Simulation summary

PdIrSi (Amm2, #38) | DFT-PBEsol | formation energy per atom -0.5 eV/atom
InAlN2 (P3m1), +1.5% uniaxial strain along [0001] | GW (G0W0 from PBE) | computed band gap 1.6 eV [measured: Al0.5In0.5N (alloy, wurtzite, P63mc): optical gap 2.56 eV (film, sputtered on sapphire, degenerate n-type 10^20-10^21 cm-3, Burstein-Moss shifted)]
RuNi (R-3m), +1.6% biaxial strain in the (0001) plane | PW91 | volume 13 Å3/atom
WMo$_{3}$ (P2/m, #10), ε$_{biax}$ = +3% in the (001) plane, all other strains zero | PW91 | D(E) averaged from about 0.2 eV below to about 0.2 eV above E$_{F}$ 0.594 states/eV per atom